Calculated properties

r²SCAN gives LiCe₄Ge₄ (lithium cerium germanide) (Pnma) a formation energy from the elements of -0.84 eV per atom.